Computed values

At the r²SCAN+rVV10 level, Ag (110)/BaSiF6 (11-20) (remark: this method failed a lab check: work of separation) shows an interfacial work of separation of 0.376 J m-2.